{"compound": "(1 0 0) Fe1 O4 S1 surface", "space_group": "Pmn2_1, No. 31", "system": "slab thickness = 8.9 Å", "method": "GAM", "remark": "not the ground state", "EA [eV]": 4.9}
{"compound": "(1 1 0) As2 Ga1 K2 Li1 surface", "space_group": "Cmce, No. 64", "system": "slab thickness = 9.6 Å", "method": "r2SCAN+rVV10+SOC", "EA [eV]": 2.1}
{"compound": "(10-10) Cd1 Ga2 Hf1 O6 surface", "space_group": "P-3m1, No. 164", "system": "slab thickness = 5.9 Å", "method": "PBEsol", "EA [eV]": 4.3}
{"compound": "(1 1 0) K1 O1 surface", "space_group": "Cmce, No. 64", "system": "slab thickness = 7.2 Å", "method": "PBEsol", "EA [eV]": 0.9}